Crystal, System, Method, Remark, Relative energy ΔE with respect to the lowest-energy configuration of site symmetry 3m [eV], avg. NN bond length at the O atom [angstrom], off-centre displacement of oxygen [angstrom]
"O-doped GaSb (F-43m, 5.5×10²⁰ cm⁻³, 3.12% of Sb sites substituted)", "periodic array of neutral dopants, at the undoped r2SCAN+rVV10 lattice, a competing form, site symmetry -43m", DFT-r2SCAN, not checked against measurements, 0.12, 2.185, 0.00